{"compound": "Sc4Pt2Cu3", "space_group": "P-3m1", "method": "r2SCAN", "plasma frequency ωp [eV]": 3.47, "root-mean-square Fermi velocity [×10⁵ m/s]": 3.54, "bulk resistivity × electron mean free path [×10⁻¹⁶ Ω m²]": 15.9, "lowest Drude plasma frequency [eV]": 2.93, "max. plasma freq. [eV]": 3.71, "ρ × λ (best axis) [×10⁻¹⁶ Ω m²]": 14.3}
{"compound": "Ba2MgZn3In4", "space_group": "P-4m2", "method": "r2SCAN", "plasma frequency ωp [eV]": 4.86, "root-mean-square Fermi velocity [×10⁵ m/s]": 7.56, "bulk resistivity × electron mean free path [×10⁻¹⁶ Ω m²]": 16.3, "lowest Drude plasma frequency [eV]": 4.60, "max. plasma freq. [eV]": 4.99, "ρ × λ (best axis) [×10⁻¹⁶ Ω m²]": 15.0}
{"compound": "Ti2NH", "space_group": "P3m1", "method": "r2SCAN", "plasma frequency ωp [eV]": 3.52, "root-mean-square Fermi velocity [×10⁵ m/s]": 4.29, "bulk resistivity × electron mean free path [×10⁻¹⁶ Ω m²]": 18.6, "lowest Drude plasma frequency [eV]": 3.39, "max. plasma freq. [eV]": 3.75, "ρ × λ (best axis) [×10⁻¹⁶ Ω m²]": 16.8}
{"compound": "Pu5Ir3", "space_group": "I4/mcm", "method": "r2SCAN", "plasma frequency ωp [eV]": 1.07, "root-mean-square Fermi velocity [×10⁵ m/s]": 0.79, "bulk resistivity × electron mean free path [×10⁻¹⁶ Ω m²]": 37.8, "lowest Drude plasma frequency [eV]": 1.04, "max. plasma freq. [eV]": 1.12, "ρ × λ (best axis) [×10⁻¹⁶ Ω m²]": 33.4}
{"compound": "Ba2La2Cu2Fe2O11", "space_group": "P4mm", "method": "r2SCAN+U", "plasma frequency ωp [eV]": 1.65, "root-mean-square Fermi velocity [×10⁵ m/s]": 4.38, "bulk resistivity × electron mean free path [×10⁻¹⁶ Ω m²]": 91.7, "lowest Drude plasma frequency [eV]": 0.34, "max. plasma freq. [eV]": 2.01, "ρ × λ (best axis) [×10⁻¹⁶ Ω m²]": 63.8}
{"compound": "CsK2CeBr8", "space_group": "P2/m", "method": "r2SCAN+rVV10", "plasma frequency ωp [eV]": 2.03, "root-mean-square Fermi velocity [×10⁵ m/s]": 6.03, "bulk resistivity × electron mean free path [×10⁻¹⁶ Ω m²]": 129, "lowest Drude plasma frequency [eV]": 0.04, "max. plasma freq. [eV]": 3.51, "ρ × λ (best axis) [×10⁻¹⁶ Ω m²]": 43.7}
{"compound": "ThPt3Si", "space_group": "I4mm", "method": "r2SCAN", "plasma frequency ωp [eV]": 3.63, "root-mean-square Fermi velocity [×10⁵ m/s]": 5.12, "bulk resistivity × electron mean free path [×10⁻¹⁶ Ω m²]": 19.9, "lowest Drude plasma frequency [eV]": 3.54, "max. plasma freq. [eV]": 3.68, "ρ × λ (best axis) [×10⁻¹⁶ Ω m²]": 18.4}
{"compound": "V3Fe", "space_group": "P4/mmm", "method": "r2SCAN", "plasma frequency ωp [eV]": 5.48, "root-mean-square Fermi velocity [×10⁵ m/s]": 4.79, "bulk resistivity × electron mean free path [×10⁻¹⁶ Ω m²]": 8.32, "lowest Drude plasma frequency [eV]": 4.99, "max. plasma freq. [eV]": 5.71, "ρ × λ (best axis) [×10⁻¹⁶ Ω m²]": 7.58}
{"compound": "La2RuIn8", "space_group": "P4/mmm", "method": "r2SCAN", "plasma frequency ωp [eV]": 3.95, "root-mean-square Fermi velocity [×10⁵ m/s]": 6.28, "bulk resistivity × electron mean free path [×10⁻¹⁶ Ω m²]": 21.0, "lowest Drude plasma frequency [eV]": 3.02, "max. plasma freq. [eV]": 4.33, "ρ × λ (best axis) [×10⁻¹⁶ Ω m²]": 17.6}
{"compound": "NdNi2Sb2", "space_group": "P4/nmm", "method": "r2SCAN", "plasma frequency ωp [eV]": 3.81, "root-mean-square Fermi velocity [×10⁵ m/s]": 5.31, "bulk resistivity × electron mean free path [×10⁻¹⁶ Ω m²]": 19.2, "lowest Drude plasma frequency [eV]": 3.31, "max. plasma freq. [eV]": 4.03, "ρ × λ (best axis) [×10⁻¹⁶ Ω m²]": 16.7}
{"compound": "Ba2Pd4SnGe3", "space_group": "P-4m2", "method": "r2SCAN", "plasma frequency ωp [eV]": 4.23, "root-mean-square Fermi velocity [×10⁵ m/s]": 5.30, "bulk resistivity × electron mean free path [×10⁻¹⁶ Ω m²]": 15.4, "lowest Drude plasma frequency [eV]": 2.56, "max. plasma freq. [eV]": 4.86, "ρ × λ (best axis) [×10⁻¹⁶ Ω m²]": 11.7}
{"compound": "Ca8IrIn2", "space_group": "C2/m", "method": "r2SCAN", "plasma frequency ωp [eV]": 2.00, "root-mean-square Fermi velocity [×10⁵ m/s]": 2.33, "bulk resistivity × electron mean free path [×10⁻¹⁶ Ω m²]": 31.2, "lowest Drude plasma frequency [eV]": 1.75, "max. plasma freq. [eV]": 2.13, "ρ × λ (best axis) [×10⁻¹⁶ Ω m²]": 27.8}
{"compound": "Sr2AuZn7", "space_group": "P-4m2", "method": "r2SCAN", "plasma frequency ωp [eV]": 5.35, "root-mean-square Fermi velocity [×10⁵ m/s]": 6.73, "bulk resistivity × electron mean free path [×10⁻¹⁶ Ω m²]": 12.5, "lowest Drude plasma frequency [eV]": 4.47, "max. plasma freq. [eV]": 5.73, "ρ × λ (best axis) [×10⁻¹⁶ Ω m²]": 10.6}
{"compound": "Sc6Bi2Sb3Te", "space_group": "C2/m", "method": "r2SCAN+rVV10", "plasma frequency ωp [eV]": 3.07, "root-mean-square Fermi velocity [×10⁵ m/s]": 6.12, "bulk resistivity × electron mean free path [×10⁻¹⁶ Ω m²]": 32.5, "lowest Drude plasma frequency [eV]": 2.95, "max. plasma freq. [eV]": 3.16, "ρ × λ (best axis) [×10⁻¹⁶ Ω m²]": 30.5}
{"compound": "La8As4Se3S", "space_group": "R-3m", "method": "r2SCAN+rVV10", "plasma frequency ωp [eV]": 3.96, "root-mean-square Fermi velocity [×10⁵ m/s]": 6.73, "bulk resistivity × electron mean free path [×10⁻¹⁶ Ω m²]": 21.9}
{"compound": "Y6Ge2BiSe3", "space_group": "C2/m", "method": "r2SCAN+rVV10", "plasma frequency ωp [eV]": 3.02, "root-mean-square Fermi velocity [×10⁵ m/s]": 6.93, "bulk resistivity × electron mean free path [×10⁻¹⁶ Ω m²]": 38.4, "lowest Drude plasma frequency [eV]": 2.60, "max. plasma freq. [eV]": 3.37, "ρ × λ (best axis) [×10⁻¹⁶ Ω m²]": 32.3}
{"compound": "Ba6RhAu3", "space_group": "P21/c", "method": "r2SCAN", "plasma frequency ωp [eV]": 1.49, "root-mean-square Fermi velocity [×10⁵ m/s]": 2.31, "bulk resistivity × electron mean free path [×10⁻¹⁶ Ω m²]": 54.9, "lowest Drude plasma frequency [eV]": 1.20, "max. plasma freq. [eV]": 1.79, "ρ × λ (best axis) [×10⁻¹⁶ Ω m²]": 39.9}
{"compound": "Ba2AlGe3", "space_group": "Fmmm", "method": "r2SCAN", "plasma frequency ωp [eV]": 3.51, "root-mean-square Fermi velocity [×10⁵ m/s]": 5.26, "bulk resistivity × electron mean free path [×10⁻¹⁶ Ω m²]": 22.8, "lowest Drude plasma frequency [eV]": 1.95, "max. plasma freq. [eV]": 4.21, "ρ × λ (best axis) [×10⁻¹⁶ Ω m²]": 16.6}
{"compound": "Ac3GeSe2", "space_group": "Immm", "method": "r2SCAN+rVV10", "plasma frequency ωp [eV]": 3.41, "root-mean-square Fermi velocity [×10⁵ m/s]": 6.89, "bulk resistivity × electron mean free path [×10⁻¹⁶ Ω m²]": 29.7, "lowest Drude plasma frequency [eV]": 3.11, "max. plasma freq. [eV]": 3.63, "ρ × λ (best axis) [×10⁻¹⁶ Ω m²]": 27.2}
{"compound": "Sr4AgSn3", "space_group": "Pmm2", "method": "r2SCAN", "plasma frequency ωp [eV]": 2.07, "root-mean-square Fermi velocity [×10⁵ m/s]": 3.80, "bulk resistivity × electron mean free path [×10⁻¹⁶ Ω m²]": 48.1, "lowest Drude plasma frequency [eV]": 0.94, "max. plasma freq. [eV]": 2.71, "ρ × λ (best axis) [×10⁻¹⁶ Ω m²]": 28.3}
{"compound": "YCuGa", "space_group": "C2/m", "method": "r2SCAN", "plasma frequency ωp [eV]": 4.06, "root-mean-square Fermi velocity [×10⁵ m/s]": 5.05, "bulk resistivity × electron mean free path [×10⁻¹⁶ Ω m²]": 16.5, "lowest Drude plasma frequency [eV]": 3.35, "max. plasma freq. [eV]": 4.56, "ρ × λ (best axis) [×10⁻¹⁶ Ω m²]": 13.8}
{"compound": "LaZn2Al", "space_group": "Amm2", "method": "r2SCAN", "plasma frequency ωp [eV]": 2.37, "root-mean-square Fermi velocity [×10⁵ m/s]": 3.77, "bulk resistivity × electron mean free path [×10⁻¹⁶ Ω m²]": 37.6, "lowest Drude plasma frequency [eV]": 2.19, "max. plasma freq. [eV]": 2.50, "ρ × λ (best axis) [×10⁻¹⁶ Ω m²]": 34.7}
{"compound": "La2Zn3", "space_group": "Cmcm", "method": "r2SCAN", "plasma frequency ωp [eV]": 3.01, "root-mean-square Fermi velocity [×10⁵ m/s]": 3.05, "bulk resistivity × electron mean free path [×10⁻¹⁶ Ω m²]": 17.7, "lowest Drude plasma frequency [eV]": 2.19, "max. plasma freq. [eV]": 3.68, "ρ × λ (best axis) [×10⁻¹⁶ Ω m²]": 12.1}
{"compound": "CdCrSnS4", "space_group": "Imma", "method": "r2SCAN", "plasma frequency ωp [eV]": 2.19, "root-mean-square Fermi velocity [×10⁵ m/s]": 4.00, "bulk resistivity × electron mean free path [×10⁻¹⁶ Ω m²]": 44.4, "lowest Drude plasma frequency [eV]": 2.01, "max. plasma freq. [eV]": 2.42, "ρ × λ (best axis) [×10⁻¹⁶ Ω m²]": 40.3}